Task: estimate the r2SCAN + spin-orbit coupling result for Na2MgGeSe4 (space group I-42m).
Answer: valence split off energy 0.22 eV, valence spin splitting 0.00 meV and conduction spin splitting 0.00 meV

Q: What does hybrid DFT (HSE06) give for Li(H2S)(SH) (space group C2/m)?
A: The theoretical least direct gap is 5.17 eV and the theoretical band gap with spin-orbit coupling is 5.11 eV.

Q: What does DFT (r2SCAN) give for intermetallic Pd3PtAg4 (space group Immm)?
A: The interband ε2 (0.5 eV) is 34, the interband ε2 (0.75 eV) is 24, the interband ε2 (1 eV) is 22, the interband ε2 (1.25 eV) is 20, the interband ε2 (1.5 eV) is 18 and the interband ε2 (2 eV) is 14.

Task: estimate the DFT (r2SCAN) result for iron cobalt boride (FeCo10B3) (space group Fm-3m).
Answer: states at the Fermi level 0.95 per eV per atom

Task: estimate the DFT (r2SCAN) result for Ca4PdAl3 (space group Pmm2).
Answer: nearest neighbours (Pd–Al) 2.52 Å, nearest neighbours (Al–Al) 2.68 Å, nearest neighbours (Ca–Pd) 3.03 Å and nearest neighbours (Ca–Al) 3.10 Å

Task: estimate the DFT (r2SCAN) result for Sc2MnPd (space group P4/mmm).
Answer: width of hyperbolic range 0.00 eV and mean interband ε2 from 800 to 2500 nm 19

Task: estimate the DFT (r2SCAN) result for Zr4PN3 (space group P63/mmc).
Answer: permittivity at 633 nm (ε1) -20 and permittivity at 633 nm (ε2) 21

Q: What does r2SCAN+rVV10 give for cesium ruthenium oxide (Cs4RuO4) (space group C2/m)?
A: The distance to the next valence band of its spin is 0.01 eV.

Task: estimate the DFT (r2SCAN) result for Sn-119 Mossbauer data on intermetallic Sr3Cu4Sn4 (space group Immm).
Answer: mean isomer shift against CaSnO3 or SnO2 1.86 mm/s

Q: What does r2SCAN+rVV10 give for cesium lithium scandium iodide (CsLi2ScI6) (space group R-3)?
A: The volume is 41.9 Å³ per atom.

Q: What does r2SCAN+rVV10 give for C14H8Cl2 (space group P-1)?
A: The mean Bader charge (C) is 0.00 e, the mean Bader charge (H) is 0.06 e and the mean Bader charge (Cl) is -0.25 e.

Q: What does DFT (r2SCAN) give for Y2MgSn9 (space group P4/mmm)?
A: The states at Fermi level with spin-orbit coupling is 0.45 per eV per atom.

Q: What does r2SCAN shifted to the HSE06 gap + spin-orbit coupling give for cesium lead magnesium iodide (Cs2PbMgI6) (space group Fm-3m)?
A: The refractive index at long wavelengths is 2.12, the electronic permittivity is 4.51, the refractive index at 589 nm is 2.31, the onset of direct absorption at 1 per μm is 2.70 eV, the theoretical onset above band gap is 0.33 eV and the onset of direct absorption at 10 per μm is 2.88 eV.

Q: What does DFT (r2SCAN) give for intermetallic ZrCuAu (space group P-6m2)?
A: The reflectance (450 nm) is 56 %, the reflectance (550 nm) is 60 %, the reflectance (633 nm) is 58 % and the reflectance (650 nm) is 59 %.

Q: What does r2SCAN+rVV10 give for C17H11N2O4Re (space group P-1)?
A: The mean Bader basin volume (N) is 12.5 Å³, the mean Bader basin volume (H) is 6.3 Å³, the mean Bader basin volume (Re) is 13.5 Å³, the mean Bader basin volume (C) is 10.6 Å³ and the mean Bader basin volume (O) is 18.7 Å³.

Q: What does DFT (r2SCAN) give for PtAg2Au5 (space group Pbam)?
A: The reflectance (450 nm) is 53 %, the reflectance (550 nm) is 59 %, the reflectance (633 nm) is 66 % and the reflectance (650 nm) is 67 %.

Q: What does DFT (r2SCAN) give for niobium gallium boride (Nb2GaB) (space group P63/mmc)?
A: The wavelength (dip in reflectance) is 550 nm and the reflectance (dip in reflectance) is 45 %.

Task: estimate the DFT (r2SCAN) result for Sc3Se2S2 (space group C2/m).
Answer: states at the Fermi level 0.35 per eV per atom

Q: What does r2SCAN+rVV10 give for Rb3Tl3SrBr8 (space group R-3m)?
A: The formation energy is -1.63 eV per atom.

Task: estimate the hybrid DFT (HSE06) result for europium yttrium silver telluride (EuYAgTe3) (space group Cmcm).
Answer: theoretical least direct gap 1.39 eV

Q: What does r2SCAN+rVV10 give for LiTl2CdCl5 (space group Cmc21)?
A: The electrons per atom (filled shells, Tl 6s) is 1.9, the band centre from the valence band top (filled shells, Tl 6s) is -3.19 eV, the electrons per atom (filled shells, Tl 6p) is 0.8, the electrons per atom (filled shells, Cd 4d) is 10, the band centre from the valence band top (filled shells, Cd 4d) is -7.59 eV and the electrons per atom (filled shells, Cl 3p) is 5.6.

Task: estimate the DFT (r2SCAN) result for Sr3MgGe2 (space group Ibam).
Answer: volume 31.4 Å³ per atom

Q: What does r2SCAN+rVV10 give for silver tin telluride (Ag4SnTe5) (space group I4/m)?
A: The resistivity times mean free path along worst axis is 17.8 ×10⁻¹⁶ Ω m².

Task: estimate the DFT (r2SCAN) result for lanthanum cobalt gold carbide (La2CoAuC) (space group P4/mmm) (remark: metallic, and in good metals electrons carry most of the heat).
Answer: bulk over shear modulus 2.38, longitudinal sound speed 4.11 km/s, transverse sound speed 2.14 km/s, mean sound speed 2.39 km/s, Debye temperature 257 K and minimum lattice thermal conductivity 0.61 W/(m K)

Q: What does DFT (r2SCAN) give for intermetallic WRh3Ir2 (space group Pmmn)?
A: The colour CIELAB (L*) is 85, the colour CIELAB (a*) is 0.00, the colour CIELAB (b*) is 1 and the colour CIELAB (C*) is 1.

Task: estimate the DFT (r2SCAN) result for intermetallic Hf5RuRh4 (space group P4/mmm).
Answer: elastic constant (C11) 227 GPa, elastic constant (C12) 170 GPa, elastic constant (C13) 186 GPa, elastic constant (C33) 207 GPa, elastic constant (C44) 61.9 GPa and elastic constant (C66) 60.9 GPa

Task: estimate the DFT (r2SCAN) result for intermetallic Sc5Ir4Ga (space group P4/mmm).
Answer: unscreened plasma energy of free electrons 3.50 eV, least unscreened plasma energy over polarisations 3.36 eV, lowest plasmon 12.83 eV, plasmonic quality −ε1/ε2 at 633 nm 0.49, sunlight absorbed by an opaque piece 41 % and daylight through a 10 nm film 34 %

Q: What does DFT (r2SCAN) give for platinum gallium germanide (PtGaGe) (space group F-43m)?
A: The plasma frequency is 7.06 eV, the rms Fermi velocity is 10.4 ×10⁵ m/s and the resistivity times mean free path is 10.7 ×10⁻¹⁶ Ω m².

Task: estimate the r2SCAN+U+rVV10 result for cesium chromium chloride (Cs2CrCl4) (space group I4/mmm).
Answer: quadrupole coupling size (Cr) 18.4 MHz and highest NQR line (Cr) 9.22 MHz

Q: What does DFT (r2SCAN) give for intermetallic BaNi5 (space group P6/mmm)?
A: The states at the Fermi level per eV per atom of its element (Ba 5d) is 0.21 and the states at the Fermi level per eV per atom of its element (Ni 3d) is 0.83.

Task: estimate the DFT (r2SCAN) result for intermetallic Y2Sc5Ni2 (space group Cmce).
Answer: field gradient Vzz (Y) -6.32 ×10²¹ V/m², field gradient's asymmetry (Y) 0.10, field gradient Vzz (Ni) 4.71 ×10²¹ V/m², field gradient's asymmetry (Ni) 0.48, quadrupole coupling size (Ni) 18.4 MHz and highest NQR line (Ni) 9.58 MHz

Q: What does r2SCAN+rVV10 give for francium technetium oxide (Fr3TcO3) (space group P21/m)?
A: The mean spins with what they induce (Tc) is 2 μB.